First-principles data

At the r²SCAN ΔSCF level, an O atom (neighbours Zn at 1.90 Å (which has 4 O), Zn at 1.93 Å (4 O), Zn at 2.02 Å (4 O), Zn at 2.15 Å (5 O); 2.83 Å from the defect) at interstitial H (charge -1; as H on metal; nearest metals Zn at 1.6 Å, Zn at 1.8 Å, Zn at 2.2 Å, Zn at 3.3 Å and Zn at 3.3 Å) in amorphous InZnO_x (In/Zn = 1/5) (remark: not checked against measurements; a learned potential made the glass; usually not the lowest form at this charge; includes a lasting rearrangement of the glass; without the cell's charged background, about 0.2 eV higher per unit of positive charge) shows a core-level O 1s binding-energy shift (relative to its element's mean in the defect-free film) of -0.46 eV.
According to PBEsol ΔSCF on HSE06 geometries, an O atom (bonded to 1 H at 1.00 Å, 1 Zn at 1.99 Å and 1 In at 2.08 Å; bonded to the added H; 2.1 Å into the amorphous InGaZn4O7 from the interface) at N on O's site with added H (charge +6; 4.0 Å into the amorphous InGaZn4O7 from the interface) in a stack of a-HfO2-coated a-InGaZn4O7 (remark: atoms' shifts narrowly missed their lab check; one small model of the interface; includes a wider rearrangement of the stack; an unsure alignment; atoms move off their sites) has a core-level O 1s binding-energy shift (relative to the same atom without the defect) of 1.66 eV, an initial-state part of the O 1s shift (relative to the same atom without the defect) of 0.88 eV and a final-state (screening) part of the O 1s shift (relative to the same atom without the defect) of 0.78 eV.
According to HSE06 ΔSCF on r²SCAN geometries, Bi_Y in cubic Y2O3 in Ia-3, cubic (charge -2, on the Y site with 6 O at 2.25 to 2.33 Å, atom: O with 3 Y at 2.15 to 2.26 Å and 1 Bi at 2.46 Å, 2.5 Å from the defect) (remark: such values missed their lab check) has a core-level O 1s binding-energy shift (relative to the perfect crystal) of -1.04 eV.
At the HSE06 ΔSCF on r²SCAN geometries level, V_Zr–H_i in tetragonal ZrSiO4 in I4_1/amd, tetragonal (charge -3, atom: O with 1 H at 0.98 Å, 1 Si at 1.64 Å and 1 Zr at 2.27 Å, 1.0 Å from the defect) (remark: such values missed their lab check) shows a core-level O 1s binding-energy shift (relative to the perfect crystal) of 1.01 eV.
According to r²SCAN ΔSCF, an O atom (of a hydroxyl; neighbours In at 2.21 Å (which has 6 O), In at 2.24 Å (6 O), In at 2.25 Å (6 O); H at 0.969 Å; 0.97 Å from the defect) at two interstitial H from a split H2 (charge 0; as one H on metal and a hydroxyl; the metals nearest to either H are In at 1.7 Å, In at 2.7 Å, In at 2.8 Å, In at 2.9 Å and In at 3.2 Å) in amorphous In2O3 (a-In2O3) (remark: a learned potential made the glass; includes a lasting rearrangement of the glass) has a core-level O 1s binding-energy shift (relative to its element's mean in the defect-free film) of 1.90 eV.
At the HSE06 ΔSCF on r²SCAN geometries level, an O atom (neighbours Ga at 1.87 Å (which has 4 O), Ga at 1.91 Å (4 O), Ga at 1.92 Å (3 O); 3.22 Å from the defect) at an O vacancy (charge 0; the missing O was bonded to 3 Ga; nearest metals Ga at 1.4 Å, Ga at 1.7 Å, Ga at 2.5 Å, Ga at 3.3 Å and Ga at 3.4 Å) in amorphous Ga2O3 (a-Ga2O3) (remark: not checked against measurements; a learned potential made the glass) shows a core-level O 1s binding-energy shift (relative to its element's mean in the defect-free film) of 0.14 eV.
At the PBEsol ΔSCF on r²SCAN+rVV10 geometries level, an O atom (in O2Ru; bonded to Ru, and to Si of the surface) of reacted RuO4 (split into ORu (on Si) and 3 × O (on Si)) on Si(100)-(2×1) slab with one NH2 at the same end of every dimer in a row and one H at the opposite end (coverage 0.85 per nm²) (remark: not checked against measurements; other products may be lower) shows a core-level O 1s binding-energy shift (relative to O bonded to Ru in gaseous RuO4) of -5.61 eV.
According to PBEsol ΔSCF on HSE06 geometries, an O atom (bonded to 1 H at 1.05 Å and 2 Al at 1.77 to 1.81 Å; bonded to the added H; 0.6 Å into the amorphous Al2O3 from the interface) at an O vacancy with added H (charge +3; 0.6 Å into the amorphous Al2O3 from the interface) in a stack of a-Al2O3-coated a-SiO2 (remark: atoms' shifts narrowly missed their lab check; one small model of the interface; includes a wider rearrangement of the stack; atoms move off their sites; the passivant doesn't stay bonded at the defect) has a core-level O 1s binding-energy shift (relative to the same atom without the defect) of 4.05 eV, an initial-state part of the O 1s shift (relative to the same atom without the defect) of 3.92 eV and a final-state (screening) part of the O 1s shift (relative to the same atom without the defect) of 0.13 eV.